* LaNiIn2 (space group Cmcm), (010) surface: PET-MAD transition-state energy for NH3 dissociation (MLIP energies and geometries) -0.10 eV, E_ads(NH3, molecular) (MLIP energies and geometries) -0.83 eV, dissociative adsorption energy of NH3 with fragments on neighboring sites, relaxed and evaluated with a machine-learned potential -1.29 eV
* Y2CoGe2 (001) (space group C2/m, monoclinic): PET-MAD transition-state energy for NH3 dissociation (MLIP energies and geometries) -0.30 eV, E_ads(NH3, molecular) (MLIP energies and geometries) -1.16 eV, dissociative adsorption energy of NH3 with fragments on neighboring sites, relaxed and evaluated with a machine-learned potential -1.03 eV